[r2SCAN+rVV10, against HSE06's band edges] AgMg2GaTe4 (space group I-42m, tetragonal), F at an interstitial site: acceptor energy level EA measured from the top of the valence band = 0.45 eV, deepest defect transition level, from the nearer of the VBM and CBM = 0.45 eV
[a hydrogen-like model (on r2SCAN's band mass)] ordered GeSe0.75S0.25 (space group Pmn2_1, orthorhombic), C replacing S (remark: a hydrogen-like estimate): acceptor energy level EA measured from the top of the valence band = 0.00 eV, deepest defect transition level, from the nearer of the VBM and CBM = 0.00 eV
[r2SCAN, against HSE06's band edges] CuBe2GaS4 (space group I-42m, tetragonal), Zn replacing Ga: acceptor energy level EA measured from the top of the valence band = 0.49 eV, deepest defect transition level, from the nearer of the VBM and CBM = 0.49 eV
[r2SCAN, against HSE06's band edges] B-type scandium sesquioxide (space group C2/m, monoclinic), Ca replacing Sc: acceptor energy level EA measured from the top of the valence band = 0.87 eV, deepest defect transition level, from the nearer of the VBM and CBM = 0.87 eV
[r2SCAN, against HSE06's band edges] ordered AgGaSe0.5S1.5 (space group C2, monoclinic), Mn replacing Ga: acceptor energy level EA measured from the top of the valence band = 0.76 eV, deepest defect transition level, from the nearer of the VBM and CBM = 0.76 eV
[r2SCAN, against HSE06's band edges] 6H-SiC (space group P63mc), In on Si's site: acceptor energy level EA measured from the top of the valence band = 0.93 eV, deepest defect transition level, from the nearer of the VBM and CBM = 0.93 eV
[r2SCAN+rVV10, against HSE06's band edges] Ag2CdSiTeSe3 (space group Cm), Ni on Si's site: acceptor energy level EA measured from the top of the valence band = 0.39 eV, deepest defect transition level, from the nearer of the VBM and CBM = 0.39 eV